DFT results

[PBEsol+DMFT at 600 K, paramagnetic] Ba2TiMoO6 in P4/mmm, double counting: following, kelvin: 600: energy gap from paramagnetic DMFT = 0.0 eV, DFT+DMFT mass enhancement factor = 2.4, DMFT Sommerfeld coefficient per mole of formula units = 22.8 mJ/(mol K²), maximum persistent local moment μ_loc (one Cartesian component, paramagnetic DMFT) = 1.2 Bohr magnetons, highest DMFT-calculated instantaneous local moment along the quantization axis = 1.98 Bohr magnetons
[r2SCAN+rVV10] Mn7Ni16Si6 in Fm-3m (remark: the magnetic order is undecided): max. atomic moment = 3.87 Bohr magnetons, μ_0M_s = 1.07 T, magnitude of the spin polarization at the Fermi level = 5 %
[HSEsol] Rb2AgPdBr6 in I4/mmm: max. atomic moment = 0.39 Bohr magnetons, μ_0M_s = 0.02 T
[r²SCAN] LiRhTiO4 in Ima2, no spin: E_f = -2.28 eV/atom